Calculated properties

initially bare HfO2(-111) (monoclinic phase) + 5.3 HBr/nm² adsorbed, 1.31 nm² cell by r2SCAN+rVV10 (remark: a rebuilt layer, which a real surface needn't reach) → shift of the vacuum level from the unmodified surface (against the potential deep in the slab) 1.32 eV
partially I-substituted Si(111):H (one H per top Si atom, 7.8 H nm⁻² exchanged for I), 1.15 nm² cell by HSE06//r2SCAN+rVV10 (remark: r2SCAN+rVV10 missed its lab check on level shifts) → shift of the vacuum level from the unmodified surface (against the potential deep in the slab) 0.39 eV
α-Al2O3(0001) (initially bare) after replacement of 7.3 O/nm² with 2 F per O, 1.37 nm² cell by HSE06//r2SCAN+rVV10 (remark: a rebuilt layer, which a real surface needn't reach) → shift of the vacuum level from the unmodified surface (against the potential deep in the slab) 2.83 eV
initially clean anatase TiO2(101) after adsorption of 1.7 HCl/nm², 1.16 nm² cell by r2SCAN+rVV10 → shift of the vacuum level from the unmodified surface (against the potential deep in the slab) 0.45 eV
AlN(0001) surface with 3/4 ML NH2 and 1/4 ML NH3 atop Al, after substitution of Cl for 1.0 NH2 per nm², 1.00 nm² cell by RPBE//r2SCAN+rVV10 (remark: the polar slab has an unscreened field) → shift of the vacuum level from the unmodified surface (against the potential deep in the slab) 0.51 eV